First-principles data

PBEsol on r2SCAN geometries predicts that solute Y atoms in cubic intermetallic PtAl2 in Fm-3m, cubic (chemical-potential range limited by precipitation of the pure elements or by vacancies forming spontaneously, without other compounds as competing phases) (remark: the same calculation in r2SCAN missed its lab check; may not be converged with the cell's size; this route is in doubt) has a Pt-rich equilibrium activation enthalpy of diffusion via V_Al, with its most stable site as the zero of energy of 1.58 eV and an activation energy for Al-vacancy-mediated diffusion at equilibrium under Al-rich conditions, referenced to the most stable site of 2.88 eV.